Calculated properties

## H:Si(100)-2×1 with both atoms of every dimer singly terminated, reaction Si-H* + Ta(NtBu)(NEt2)3 → Si-Ta(NtBu)(NEt2)2* + HNEt2 (ligand exchange on a hydrogen-ended surface), 1.18 nm² cell
HSE06-D3(BJ)//r²SCAN+rVV10 results
remark: crowded by its periodic images; its k-points omit Γ, so the gap may be too wide
calculated gap of the thin slab with its surface states (at the transition state): 2.05 eV

## a-Si<sub>3</sub>N<sub>4</sub> slab carrying 4.3 F and 4.3 NH per nm² of surface, etch step (*N)SiF3 + CH3F(g) → *N(CH3) + SiF4(g) (CH3F breaking the last Si-N back bond; once the site has reacted with 2 HF), at the Si that starts bonded to F at 1.57, F at 1.58, F at 1.58 and N at 1.67 Å, whose 1.67 Å bond breaks, 1.16 nm² cell
r²SCAN+rVV10 results
remark: its edge-sharing tetrahedra may be unusually reactive; one patch of a glass that a learned potential made; one site of one small amorphous model; the surface is metastable, as it has a lower form
calculated gap of the thin slab with its surface states (after the step, with any gaseous product gone): 4.20 eV

## amorphous SiO<sub>2</sub> surface with 1.4 free OH/nm², etch step (*O)2SiF2 + HCl(g) → (*O)SiClF2 + *OH (HCl breaking the Si-O back bond; once the site has reacted with 1 HF), at the Si that starts bonded to F at 1.58, F at 1.58, O at 1.59 and O at 1.61 Å, whose 1.59 Å bond breaks, 1.45 nm² cell
HSE06-D3(BJ)//r²SCAN+rVV10 results
remark: one patch of a glass that a learned potential made; one site of one small amorphous model; the surface is metastable, as it has a lower form
calculated gap of the thin slab with its surface states (before the step): 7.12 eV
highest occupied level of the slab (before the step, relative to vacuum): -9.14 eV
lowest unoccupied level of the slab (before the step, relative to vacuum): -2.01 eV
calculated gap of the thin slab with its surface states (with the products adsorbed): 6.84 eV